{"formula": "organosilicate glass (SiCOH) with 25% of the bridging O atoms replaced by CH₂ (Si₃₂C₁₆O₄₈H₃₂ supercell)", "case": "reaction Si-O + H2S → Si-SH + H-O of one molecule with one Si-O bond, one bond chosen as representative, 1.62 Å long, coordination 3 O + 1 C at the attacked Si and 2 Si at the leaving O, angle at that O 133°", "xc": "r²SCAN+rVV10", "remark": "this method missed its lab check on reaction energies; the glass is a bond-switching model; the attacked bond doesn't fully break", "free energy of reaction (each gas at 1 bar, 25 °C) [eV]": 2.39, "free energy of reaction (each gas at 1 bar, 400 °C) [eV]": 3.03, "free energy of reaction (each gas at 1 bar, 900 °C) [eV]": 3.84}
{"formula": "La₂Si₂O₇ (amorphous)", "case": "reaction Si-O + HF → Si-F + H-O of one molecule with one Si-O bond, one site selected for a low-lying product, d(Si–O) = 1.64 Å, attacked Si with 4 O neighbors, leaving O with 1 Si and 2 La, ∠ at O = 96° and 108° from this bond", "xc": "r²SCAN+rVV10", "remark": "this method missed its lab check on reaction energies; a learned potential made the glass; other bonds change too; the search is unsure in glasses with a metal", "free energy of reaction (each gas at 1 bar, 25 °C) [eV]": -0.89, "free energy of reaction (each gas at 1 bar, 400 °C) [eV]": -0.34, "free energy of reaction (each gas at 1 bar, 900 °C) [eV]": 0.36}
{"formula": "As₂Se₃ (amorphous)", "case": "reaction As-Se + H2 → As-H + H-Se of one molecule with one As-Se bond, one representative site, d(As–Se) = 2.45 Å, ∠As–Se–As = 85°, attacked As bound to 3 Se, leaving Se to 2 As", "xc": "r²SCAN+rVV10", "remark": "this method missed its lab check on reaction energies; a learned potential made the glass", "free energy of reaction (each gas at 1 bar, 25 °C) [eV]": 0.88, "free energy of reaction (each gas at 1 bar, 400 °C) [eV]": 1.34, "free energy of reaction (each gas at 1 bar, 900 °C) [eV]": 1.94}
{"formula": "porous OSG (SiCOH) with CH3/Si = 2/3 (Si₂₇C₁₈O₄₅H₅₄ cell)", "case": "reaction Si-CH3 + CH3OH → Si-OCH3 + CH4 of one molecule with one Si-CH3 bond, site selected as typical, Si–C distance 1.84 Å, first shell of 3 O and 1 C for the attacked Si, 3 H and 1 Si for the leaving C, Si–C–neighbor angles 111°, 111°, 111°", "xc": "r²SCAN+rVV10", "remark": "this method missed its lab check on reaction energies; the glass is a bond-switching model", "free energy of reaction (each gas at 1 bar, with the by-product removed to the gas, 25 °C) [eV]": -1.12, "free energy of reaction (each gas at 1 bar, with the by-product removed to the gas, 400 °C) [eV]": -1.00, "free energy of reaction (each gas at 1 bar, with the by-product removed to the gas, 900 °C) [eV]": -0.83}
{"formula": "Zr₂Al₂O₇ (amorphous)", "case": "reaction Zr-O + H2 → Zr-H + H-O of one molecule with one Zr-O bond, reaction at one typical 2.16 Å bond, where the attacked Zr has 6 O ligands and the departing O binds 1 Al and 2 Zr at 117° and 125° to that bond", "xc": "r²SCAN+rVV10", "remark": "this method missed its lab check on reaction energies; a learned potential made the glass; other bonds change too; the search is unsure in glasses with a metal; the attacked bond doesn't fully break", "free energy of reaction (each gas at 1 bar, 25 °C) [eV]": 2.20, "free energy of reaction (each gas at 1 bar, 400 °C) [eV]": 2.70, "free energy of reaction (each gas at 1 bar, 900 °C) [eV]": 3.38}
{"formula": "borophosphosilicate glass with three B and two P to 14 Si (modelled as Si28B6P4O75)", "case": "reaction P-O + HBr → P-Br + H-O of one molecule with one P-O bond, at one 1.56 Å bond picked as typical, with the attacked P bonded to 4 O, and the leaving O to 1 P and 1 Si at an angle of 138° to the bond", "xc": "r²SCAN+rVV10", "remark": "this method missed its lab check on reaction energies; the glass is a bond-switching model", "free energy of reaction (each gas at 1 bar, 25 °C) [eV]": 1.27, "free energy of reaction (each gas at 1 bar, 400 °C) [eV]": 1.85, "free energy of reaction (each gas at 1 bar, 900 °C) [eV]": 2.58}
{"formula": "GeSe (amorphous)", "case": "reaction Ge-Se + CH3OH → Ge-OCH3 + H-Se of one molecule with one Ge-Se bond, one typical 2.4 Å bond, attacked Ge coordination: 2 Se + 2 Ge, leaving Se coordination: 2 Ge, angle at leaving Se: 96°", "xc": "r²SCAN+rVV10", "remark": "this method missed its lab check on reaction energies; a learned potential made the glass; the search may have missed a lower form", "free energy of reaction (each gas at 1 bar, 25 °C) [eV]": 1.65, "free energy of reaction (each gas at 1 bar, 400 °C) [eV]": 2.26, "free energy of reaction (each gas at 1 bar, 900 °C) [eV]": 3.02}
{"formula": "Na₂Si₂O₅ (amorphous)", "case": "reaction Na-O + H2 → Na-H + H-O of one molecule with one Na-O bond, at a representative 2.24 Å Na–O bond, with the attacked Na coordinated by 5 O, and the leaving O by 1 Si and 3 Na at 86°, 116° and 120° to that bond", "xc": "r²SCAN+rVV10", "remark": "this method missed its lab check on reaction energies; a learned potential made the glass; other bonds change too; the search is unsure in glasses with a metal; the attacked bond doesn't fully break; includes a lasting rearrangement of the glass", "free energy of reaction (each gas at 1 bar, 25 °C) [eV]": 1.93, "free energy of reaction (each gas at 1 bar, 400 °C) [eV]": 2.43, "free energy of reaction (each gas at 1 bar, 900 °C) [eV]": 3.09}
{"formula": "Hf₂Si₂O₅N₂ (amorphous)", "case": "reaction Si-O + H2 → Si-H + H-O of one molecule with one Si-O bond, at one 1.63 Å bond picked for a low product, with the attacked Si bonded to 1 O and 3 N, and the leaving O to 1 Si and 2 Hf at angles of 123° and 126° to the bond", "xc": "r²SCAN+rVV10", "remark": "this method missed its lab check on reaction energies; a learned potential made the glass; other bonds change too; the search is unsure in glasses with a metal", "free energy of reaction (each gas at 1 bar, 25 °C) [eV]": 0.58, "free energy of reaction (each gas at 1 bar, 400 °C) [eV]": 1.05, "free energy of reaction (each gas at 1 bar, 900 °C) [eV]": 1.69}
{"formula": "silicon-rich hydrogenated amorphous silicon nitride (SiN:H) with 13% H (modelled as Si52N56H16)", "case": "reaction Si-Si + H2 → Si-H + H-Si of one molecule with one Si-Si bond, at one 2.43 Å bond picked as typical, with the attacked Si bonded to 1 H, 2 N and 1 Si, and the leaving Si to 3 N and 1 Si at angles of 91°, 98° and 145° to the bond", "xc": "r²SCAN+rVV10", "remark": "this method missed its lab check on reaction energies; the glass is a bond-switching model", "free energy of reaction (each gas at 1 bar, 25 °C) [eV]": 0.58, "free energy of reaction (each gas at 1 bar, 400 °C) [eV]": 1.10, "free energy of reaction (each gas at 1 bar, 900 °C) [eV]": 1.81}
{"formula": "a-SiOₓ (x = 1.75, Si₄₀O₇₀ model)", "case": "reaction Si-Si + HBr → Si-Br + H-Si of one molecule with one Si-Si bond, one typical site, d(Si–Si) = 2.32 Å, attacked Si bound to 3 O + 1 Si, leaving Si to 2 O + 2 Si, ∠(attacked–leaving–neighbor) = 106°, 106°, 117°", "xc": "r²SCAN+rVV10", "remark": "this method missed its lab check on reaction energies; the glass is a bond-switching model; other bonds change too", "free energy of reaction (each gas at 1 bar, 25 °C) [eV]": 2.63, "free energy of reaction (each gas at 1 bar, 400 °C) [eV]": 3.24, "free energy of reaction (each gas at 1 bar, 900 °C) [eV]": 4.02}
{"formula": "InGaZnO₄ (amorphous)", "case": "reaction Ga-O + HBr → Ga-Br + H-O of one molecule with one Ga-O bond, one representative site: d(Ga–O) = 1.84 Å, attacked Ga neighbors 4 O, leaving O neighbors 2 Ga + 1 Zn, ∠Ga–O–X = 115°, 122° from this bond", "xc": "r²SCAN+rVV10", "remark": "this method missed its lab check on reaction energies; a learned potential made the glass; other bonds change too; the search is unsure in glasses with a metal; the molecule splits at another bond first; the attacked bond doesn't fully break", "free energy of reaction (each gas at 1 bar, 25 °C) [eV]": 2.27, "free energy of reaction (each gas at 1 bar, 400 °C) [eV]": 2.92, "free energy of reaction (each gas at 1 bar, 900 °C) [eV]": 3.77}
{"formula": "Ta₂O₅ (amorphous)", "case": "reaction Ta-O + HCl → Ta-Cl + H-O of one molecule with one Ta-O bond, one bond selected for low E_product, r = 1.92 Å, θ(Ta–O–Ta) = 132°, nearest neighbors of attacked Ta: 5 O, of leaving O: 2 Ta", "xc": "r²SCAN+rVV10", "remark": "this method missed its lab check on reaction energies; a learned potential made the glass; other bonds change too; the search is unsure in glasses with a metal; the molecule splits at another bond first; the attacked bond doesn't fully break", "free energy of reaction (each gas at 1 bar, 25 °C) [eV]": -0.50, "free energy of reaction (each gas at 1 bar, 400 °C) [eV]": 0.11, "free energy of reaction (each gas at 1 bar, 900 °C) [eV]": 0.90}
{"formula": "amorphous GeSe2", "case": "reaction Ge-Se + H2S → Ge-SH + H-Se of one molecule with one Ge-Se bond, at one 2.39 Å bond picked as typical, with the attacked Ge bonded to 4 Se, and the leaving Se to 1 Se and 1 Ge at an angle of 102° to the bond", "xc": "r²SCAN+rVV10", "remark": "this method missed its lab check on reaction energies; a learned potential made the glass; includes a lasting rearrangement of the glass", "free energy of reaction (each gas at 1 bar, 25 °C) [eV]": 1.00, "free energy of reaction (each gas at 1 bar, 400 °C) [eV]": 1.59, "free energy of reaction (each gas at 1 bar, 900 °C) [eV]": 2.31}
{"formula": "H-containing amorphous SiOCN (11 at.% H, simulated as Si₄₀O₄₀N₁₈C₁₀H₁₄)", "case": "reaction Si-C + HCl → Si-Cl + H-C of one molecule with one Si-C bond, site selected as typical, Si–C distance 1.88 Å, first shell of 2 O and 2 C for the attacked Si, 2 H and 2 Si for the leaving C, Si–C–neighbor angles 106°, 107°, 120°", "xc": "r²SCAN+rVV10", "remark": "this method missed its lab check on reaction energies; the glass is a bond-switching model", "free energy of reaction (each gas at 1 bar, 25 °C) [eV]": 0.50, "free energy of reaction (each gas at 1 bar, 400 °C) [eV]": 1.06, "free energy of reaction (each gas at 1 bar, 900 °C) [eV]": 1.78}
{"formula": "amorphous Zn2SiO4", "case": "reaction Si-O + NH3 → Si-NH2 + H-O of one molecule with one Si-O bond, at one 1.64 Å bond picked as typical, with the attacked Si bonded to 4 O, and the leaving O to 1 Si and 2 Zn at angles of 121° and 125° to the bond", "xc": "r²SCAN+rVV10", "remark": "this method missed its lab check on reaction energies; a learned potential made the glass; other bonds change too; the search is unsure in glasses with a metal", "free energy of reaction (each gas at 1 bar, 25 °C) [eV]": 1.82, "free energy of reaction (each gas at 1 bar, 400 °C) [eV]": 2.49, "free energy of reaction (each gas at 1 bar, 900 °C) [eV]": 3.34}